DFT results

According to DFT-r2SCAN, D022 VAl$_{3}$ has a plasma energy of 1.16 eV, an RMS Fermi velocity of 1.95 ×10⁵ m/s, a product of resistivity and mean free path of 89.4 ×10⁻¹⁶ Ω m², a minimum plasma energy ħω_p of 1.09 eV, a ħω_p (max) of 1.29 eV and a best-axis ρλ of 66.9 ×10⁻¹⁶ Ω m².
At the DFT-r2SCAN level, La$_{2}$Rh$_{2}$AsPO$_{2}$ [#99] shows a plasma energy of 3.19 eV, an RMS Fermi velocity of 4.45 ×10⁵ m/s, a product of resistivity and mean free path of 22.5 ×10⁻¹⁶ Ω m², a minimum plasma energy ħω_p of 0.26 eV, a ħω_p (max) of 3.91 eV and a best-axis ρλ of 15.0 ×10⁻¹⁶ Ω m².
According to DFT-r2SCAN, Nb$_{4}$RhC$_{2}$ [#63] has a plasma energy of 3.15 eV, an RMS Fermi velocity of 3.27 ×10⁵ m/s, a product of resistivity and mean free path of 17.5 ×10⁻¹⁶ Ω m², a minimum plasma energy ħω_p of 2.38 eV, a ħω_p (max) of 3.97 eV and a best-axis ρλ of 12.0 ×10⁻¹⁶ Ω m².
At the r²SCAN+U level, LaNiO$_{3}$ [#62] shows a plasma energy of 2.86 eV, an RMS Fermi velocity of 5.31 ×10⁵ m/s, a product of resistivity and mean free path of 34.4 ×10⁻¹⁶ Ω m², a minimum plasma energy ħω_p of 2.72 eV, a ħω_p (max) of 2.97 eV and a best-axis ρλ of 32.6 ×10⁻¹⁶ Ω m².
At the DFT-r2SCAN level, Sr$_{2}$MgSbO$_{6}$ [#148] shows a plasma energy of 1.69 eV, an RMS Fermi velocity of 1.77 ×10⁵ m/s, a product of resistivity and mean free path of 33.4 ×10⁻¹⁶ Ω m², a minimum plasma energy ħω_p of 1.61 eV, a ħω_p (max) of 1.82 eV and a best-axis ρλ of 29.0 ×10⁻¹⁶ Ω m².
According to DFT-r2SCAN, Ca$_{6}$PdGe$_{2}$ [#189] has a plasma energy of 1.48 eV, an RMS Fermi velocity of 1.58 ×10⁵ m/s, a product of resistivity and mean free path of 39.7 ×10⁻¹⁶ Ω m², a minimum plasma energy ħω_p of 1.18 eV, a ħω_p (max) of 1.95 eV and a best-axis ρλ of 26.7 ×10⁻¹⁶ Ω m².
At the DFT-r2SCAN level, CuPd$_{4}$Se$_{8}$ [#166] shows a plasma energy of 3.02 eV, an RMS Fermi velocity of 5.11 ×10⁵ m/s, a product of resistivity and mean free path of 29.8 ×10⁻¹⁶ Ω m², a minimum plasma energy ħω_p of 2.69 eV, a ħω_p (max) of 3.18 eV and a best-axis ρλ of 27.2 ×10⁻¹⁶ Ω m².
At the DFT-r2SCAN level, SrYNi2P2 [P-3m1] shows a plasma energy of 3.74 eV, an RMS Fermi velocity of 5.80 ×10⁵ m/s, a product of resistivity and mean free path of 21.1 ×10⁻¹⁶ Ω m², a minimum plasma energy ħω_p of 0.79 eV, a ħω_p (max) of 4.55 eV and a best-axis ρλ of 14.4 ×10⁻¹⁶ Ω m².
According to DFT-r2SCAN, TiTa$_{4}$Nb$_{3}$ [#47] has a plasma energy of 5.66 eV, an RMS Fermi velocity of 4.10 ×10⁵ m/s, a product of resistivity and mean free path of 6.90 ×10⁻¹⁶ Ω m², a minimum plasma energy ħω_p of 4.53 eV, a ħω_p (max) of 6.96 eV and a best-axis ρλ of 4.75 ×10⁻¹⁶ Ω m².
According to DFT-r2SCAN, ScMg$_{2}$Zn$_{6}$ [#191] has a plasma energy of 5.48 eV, an RMS Fermi velocity of 6.43 ×10⁵ m/s, a product of resistivity and mean free path of 11.4 ×10⁻¹⁶ Ω m², a minimum plasma energy ħω_p of 4.95 eV, a ħω_p (max) of 6.42 eV and a best-axis ρλ of 8.84 ×10⁻¹⁶ Ω m².
At the DFT-r2SCAN level, Sc$_{2}$Hf$_{4}$C$_{3}$S$_{3}$ [#15] shows a plasma energy of 3.85 eV, an RMS Fermi velocity of 4.87 ×10⁵ m/s, a product of resistivity and mean free path of 17.1 ×10⁻¹⁶ Ω m², a minimum plasma energy ħω_p of 1.19 eV, a ħω_p (max) of 4.66 eV and a best-axis ρλ of 11.8 ×10⁻¹⁶ Ω m².
At the DFT-r2SCAN level, Sr$_{2}$RuRh$_{3}$Si$_{4}$ [#115] shows a plasma energy of 3.76 eV, an RMS Fermi velocity of 5.77 ×10⁵ m/s, a product of resistivity and mean free path of 21.1 ×10⁻¹⁶ Ω m², a minimum plasma energy ħω_p of 3.39 eV, a ħω_p (max) of 4.41 eV and a best-axis ρλ of 18.5 ×10⁻¹⁶ Ω m².
According to DFT-r2SCAN, TiV$_{2}$Au [#131] has a plasma energy of 2.37 eV, an RMS Fermi velocity of 1.89 ×10⁵ m/s, a product of resistivity and mean free path of 18.2 ×10⁻¹⁶ Ω m², a minimum plasma energy ħω_p of 2.21 eV, a ħω_p (max) of 2.67 eV and a best-axis ρλ of 14.8 ×10⁻¹⁶ Ω m².
According to DFT-r2SCAN, Ba$_{2}$Ca$_{3}$Pd$_{4}$ [#14] has a plasma energy of 2.05 eV, an RMS Fermi velocity of 3.38 ×10⁵ m/s, a product of resistivity and mean free path of 42.7 ×10⁻¹⁶ Ω m², a minimum plasma energy ħω_p of 1.85 eV, a ħω_p (max) of 2.22 eV and a best-axis ρλ of 37.4 ×10⁻¹⁶ Ω m².
According to DFT-r2SCAN, Nb6RhIr [Pm-3] has a plasma energy of 3.93 eV, an RMS Fermi velocity of 4.35 ×10⁵ m/s and a product of resistivity and mean free path of 14.9 ×10⁻¹⁶ Ω m².
According to DFT-r2SCAN, Ba$_{2}$AuZn$_{7}$ [#115] has a plasma energy of 4.36 eV, an RMS Fermi velocity of 5.13 ×10⁵ m/s, a product of resistivity and mean free path of 14.9 ×10⁻¹⁶ Ω m², a minimum plasma energy ħω_p of 3.69 eV, a ħω_p (max) of 4.66 eV and a best-axis ρλ of 12.7 ×10⁻¹⁶ Ω m².
According to DFT-r2SCAN, Ba$_{3}$Sr$_{2}$InAl$_{5}$ [#187] has a plasma energy of 2.26 eV, an RMS Fermi velocity of 3.49 ×10⁵ m/s, a product of resistivity and mean free path of 37.6 ×10⁻¹⁶ Ω m², a minimum plasma energy ħω_p of 1.98 eV, a ħω_p (max) of 2.39 eV and a best-axis ρλ of 33.5 ×10⁻¹⁶ Ω m².
At the DFT-r2SCAN level, Nb$_{2}$MoMn [#51] shows a plasma energy of 4.10 eV, an RMS Fermi velocity of 4.34 ×10⁵ m/s, a product of resistivity and mean free path of 14.1 ×10⁻¹⁶ Ω m², a minimum plasma energy ħω_p of 2.05 eV, a ħω_p (max) of 5.03 eV and a best-axis ρλ of 9.23 ×10⁻¹⁶ Ω m².
According to DFT-r2SCAN, PdAgAu [C2] has a plasma energy of 6.12 eV, an RMS Fermi velocity of 8.84 ×10⁵ m/s, a product of resistivity and mean free path of 12.0 ×10⁻¹⁶ Ω m², a minimum plasma energy ħω_p of 5.94 eV, a ħω_p (max) of 6.31 eV and a best-axis ρλ of 11.3 ×10⁻¹⁶ Ω m².
According to DFT-r2SCAN, Ho$_{2}$CdGe$_{2}$ [#127] has a plasma energy of 2.98 eV, an RMS Fermi velocity of 5.19 ×10⁵ m/s, a product of resistivity and mean free path of 30.3 ×10⁻¹⁶ Ω m², a minimum plasma energy ħω_p of 2.67 eV, a ħω_p (max) of 3.51 eV and a best-axis ρλ of 20.3 ×10⁻¹⁶ Ω m².
At the DFT-r2SCAN level, BaNi$_{5}$ [#191] shows a plasma energy of 3.71 eV, an RMS Fermi velocity of 3.06 ×10⁵ m/s, a product of resistivity and mean free path of 13.2 ×10⁻¹⁶ Ω m², a minimum plasma energy ħω_p of 3.57 eV, a ħω_p (max) of 3.96 eV and a best-axis ρλ of 11.4 ×10⁻¹⁶ Ω m².
At the DFT-r2SCAN level, YRu2B2 [I4/mmm] shows a plasma energy of 4.12 eV, an RMS Fermi velocity of 5.09 ×10⁵ m/s, a product of resistivity and mean free path of 15.0 ×10⁻¹⁶ Ω m², a minimum plasma energy ħω_p of 2.94 eV, a ħω_p (max) of 4.60 eV and a best-axis ρλ of 12.1 ×10⁻¹⁶ Ω m².
At the DFT-r2SCAN level, Y2Ir9B6 [P6/mmm] shows a plasma energy of 4.15 eV, an RMS Fermi velocity of 6.46 ×10⁵ m/s, a product of resistivity and mean free path of 20.8 ×10⁻¹⁶ Ω m², a minimum plasma energy ħω_p of 4.14 eV, a ħω_p (max) of 4.16 eV and a best-axis ρλ of 20.0 ×10⁻¹⁶ Ω m².
At the DFT-r2SCAN level, Sc$_{4}$PtGe$_{3}$ [#25] shows a plasma energy of 3.00 eV, an RMS Fermi velocity of 3.33 ×10⁵ m/s, a product of resistivity and mean free path of 20.6 ×10⁻¹⁶ Ω m², a minimum plasma energy ħω_p of 1.88 eV, a ħω_p (max) of 3.71 eV and a best-axis ρλ of 15.6 ×10⁻¹⁶ Ω m².
According to DFT-r2SCAN, Nb4ZnGaC2 [P-6m2] has a plasma energy of 3.30 eV, an RMS Fermi velocity of 4.01 ×10⁵ m/s, a product of resistivity and mean free path of 20.0 ×10⁻¹⁶ Ω m², a minimum plasma energy ħω_p of 1.80 eV, a ħω_p (max) of 3.83 eV and a best-axis ρλ of 15.0 ×10⁻¹⁶ Ω m².
At the r²SCAN+rVV10 level, LaMnC [P4/nmm] shows a plasma energy of 3.19 eV, an RMS Fermi velocity of 3.19 ×10⁵ m/s, a product of resistivity and mean free path of 16.5 ×10⁻¹⁶ Ω m², a minimum plasma energy ħω_p of 2.42 eV, a ħω_p (max) of 3.51 eV and a best-axis ρλ of 13.8 ×10⁻¹⁶ Ω m².
According to DFT-r2SCAN, Y$_{4}$Ag$_{3}$Al [#123] has a plasma energy of 3.65 eV, an RMS Fermi velocity of 4.34 ×10⁵ m/s, a product of resistivity and mean free path of 17.0 ×10⁻¹⁶ Ω m², a minimum plasma energy ħω_p of 3.18 eV, a ħω_p (max) of 3.86 eV and a best-axis ρλ of 15.8 ×10⁻¹⁶ Ω m².
According to r²SCAN+rVV10, CaEuAu2Bi2 [P3m1] has a plasma energy of 1.12 eV, an RMS Fermi velocity of 4.57 ×10⁵ m/s, a product of resistivity and mean free path of 201 ×10⁻¹⁶ Ω m², a minimum plasma energy ħω_p of 0.65 eV, a ħω_p (max) of 1.30 eV and a best-axis ρλ of 161 ×10⁻¹⁶ Ω m².
According to DFT-r2SCAN, La$_{3}$Mg$_{4}$ [#139] has a plasma energy of 4.15 eV, an RMS Fermi velocity of 4.41 ×10⁵ m/s, a product of resistivity and mean free path of 13.8 ×10⁻¹⁶ Ω m², a minimum plasma energy ħω_p of 3.00 eV, a ħω_p (max) of 4.62 eV and a best-axis ρλ of 11.1 ×10⁻¹⁶ Ω m².
According to DFT-r2SCAN, Pd2ZnIn [P4/mmm] has a plasma energy of 7.55 eV, an RMS Fermi velocity of 9.74 ×10⁵ m/s, a product of resistivity and mean free path of 8.75 ×10⁻¹⁶ Ω m², a minimum plasma energy ħω_p of 7.27 eV, a ħω_p (max) of 8.08 eV and a best-axis ρλ of 8.74 ×10⁻¹⁶ Ω m².
At the r²SCAN+rVV10 level, Zr$_{2}$TiTe$_{6}$ [#12] shows a plasma energy of 2.09 eV, an RMS Fermi velocity of 4.11 ×10⁵ m/s, a product of resistivity and mean free path of 50.7 ×10⁻¹⁶ Ω m², a minimum plasma energy ħω_p of 1.38 eV, a ħω_p (max) of 2.41 eV and a best-axis ρλ of 40.0 ×10⁻¹⁶ Ω m².
At the DFT-r2SCAN level, Hf$_{4}$GeAs$_{3}$ [#164] shows a plasma energy of 3.45 eV, an RMS Fermi velocity of 5.33 ×10⁵ m/s, a product of resistivity and mean free path of 22.8 ×10⁻¹⁶ Ω m², a minimum plasma energy ħω_p of 2.58 eV, a ħω_p (max) of 3.81 eV and a best-axis ρλ of 18.7 ×10⁻¹⁶ Ω m².